| formula | space group | method | remark | energy of mixing from CoNi4Cu3 and CoPt4Cu3 in the Cm structure [meV/atom] |
|---|---|---|---|---|
| Co2NiPt7Cu6 | P1 | hybrid DFT (HSE06) | doubtful: it includes the strain energy of another functional's geometry | -39.18 |